Calculated properties

Within DFT (PBEsol), monoclinic In3AlN3As (Pm) (under biaxial strain of +2.4% in the (100) plane) is found to have a computed energy band gap of 0.00 eV.

Within r2SCAN meta-GGA, hexagonal SrOs2O6 (P6_3/mcm) (remark: doubtful: the gap is so narrow that the bands may be crossed or inverted) is found to have a computed energy band gap of 0.05 eV.

CO2 phase III was studied in r²SCAN+rVV10, where its computed energy band gap equals 7.13 eV.

triclinic C7H3ClN2O2 (P-1) (under biaxial strain of +0.75% in the (001) plane) was studied in HSE06+D3, where its computed energy band gap equals 3.86 eV.

Within SOGGA11, rhombohedral YSc3Ru6Ni2 (R3m) is found to have a computed energy band gap of 0.00 eV.

TlGaSSe (P3m1) (+1.5% uniaxial strain along [1-100]) was studied in HSE06+D3, where its computed energy band gap equals 0.83 eV.

Within HSE06 hybrid DFT, monoclinic La3Ru2Ge3 (C2/m) (under biaxial strain of +1% in the (010) plane) is found to have a computed energy band gap of 0.00 eV.

CsInMo2O8 (P-3m1) (-1.2% uniaxial strain along [11-20]) was studied in HSE06 hybrid DFT, where its computed energy band gap equals 5.80 eV.

Within DFT (PBEsol), orthorhombic Mo4Ir2PtAg (Pmm2) (under biaxial strain of +2.25% in the (001) plane) is found to have a computed energy band gap of 0.00 eV.

rhombohedral AgCN (R3m) (under biaxial strain of -1% in the (11-20) plane) was studied in GLLB-SC, where its computed energy band gap equals 5.83 eV.

LaCo2Ge2 (I4/mmm) was studied in r2SCAN meta-GGA, where its computed energy band gap equals 0.00 eV.

1T-TiSeS was studied in r²SCAN+rVV10+SOC, where its computed energy band gap equals 0.00 eV.

AgMnF3 (Pm-3m) (on the lattice of AgZnF3) was studied in HSE06 hybrid DFT, where its computed energy band gap equals 0.00 eV.

monoclinic Ni3Si4 (C2/m) (under biaxial strain of +2.4% in the (010) plane) was studied in r2SCAN meta-GGA, where its computed energy band gap equals 0.00 eV.

orthorhombic Nb2MoO8 (Cmm2) (P = 2.5 GPa) was studied in GLLB-SC, where its computed energy band gap equals 2.94 eV.

Within r²SCAN+rVV10, Ba3MoO6 (C2/m) (+6.75% shear strain between [100] and [010]) is found to have a computed energy band gap of 2.42 eV.